Calculated properties

compound, case, theory, remark, shortest bond from adsorbate Ru to surface Ru [Å], minimum adsorbate–surface C–Ru distance [Å], longest Ru-C bond length in the adsorbate [Å], max. C-C bond length (adsorbate) [Å], longest C-O bond length in the adsorbate [Å]
Ru(tmm)(CO)3 adsorbed on Ru(0001) precovered with 10.1 H per nm², "1.59 nm² cell, tmm: trimethylenemethane", rev-vdW-DF2, an adsorbed state may be short-lived; the search may have missed a lower arrangement of the layer, 2.71, 1.96, 2.22, 1.49, 1.19